Computed values

Fe2MnCsBr8 (space group Cm) | r2SCAN+U+rVV10 | energy above hull: 72 meV/atom | density: 3.97 g/cm³